Computed values

Calculations on LaAuS2 in Pbcm, orthorhombic with DFT (r2SCAN) yield a calculated least direct gap slope with log volume of 5.80 eV and a hydrostatic bulk modulus of 49.6 GPa.

Calculations on ScGaAl2S6 in C2/c, monoclinic with DFT (r2SCAN) yield a calculated least direct gap slope with log volume of 0.42 eV and a hydrostatic bulk modulus of 73.8 GPa.

With DFT (r2SCAN), we obtain for AuScS2 in R-3m, rhombohedral a calculated least direct gap slope with log volume of -0.37 eV and a hydrostatic bulk modulus of 59.5 GPa.

With r2SCAN+rVV10, we obtain for C7H5CdN3S2 in P2_1/c, monoclinic a calculated least direct gap slope with log volume of 1.31 eV and a hydrostatic bulk modulus of 14.5 GPa.

With r2SCAN+rVV10, we obtain for InAlSb2 in P-4m2, tetragonal a calculated least direct gap slope with log volume of -7.05 eV and a hydrostatic bulk modulus of 51.6 GPa.

With DFT (r2SCAN), we obtain for InGeO3 in C2/c, monoclinic a calculated least direct gap slope with log volume of -1.42 eV and a hydrostatic bulk modulus of 97.3 GPa.

Calculations on Mg3BiSb in P-1 with r2SCAN+rVV10 yield a calculated least direct gap slope with log volume of 1.08 eV and a hydrostatic bulk modulus of 32.3 GPa.

With r2SCAN+rVV10, we obtain for AgBiP2S6 in P-1, triclinic a calculated least direct gap slope with log volume of -0.15 eV and a hydrostatic bulk modulus of 25.6 GPa.

Calculations on C8H6Cl2Cu2N4 in P2_1/c, monoclinic with r2SCAN+rVV10 yield a calculated least direct gap slope with log volume of 0.59 eV and a hydrostatic bulk modulus of 20.2 GPa.

With DFT (r2SCAN), we obtain for AuCrGeSe3 in Cmcm a calculated least direct gap slope with log volume of 3.30 eV, a log moment slope with log volume of 0.38 and a hydrostatic bulk modulus of 51.9 GPa.

Calculations on Al2GeSe4 in Cccm, orthorhombic with DFT (r2SCAN) yield a calculated least direct gap slope with log volume of -2.37 eV and a hydrostatic bulk modulus of 39.6 GPa.

With r2SCAN+rVV10, we obtain for Ce3Au3Bi4 in I-43d a calculated least direct gap slope with log volume of 0.36 eV, a log moment slope with log volume of 0.21 and a hydrostatic bulk modulus of 74.3 GPa.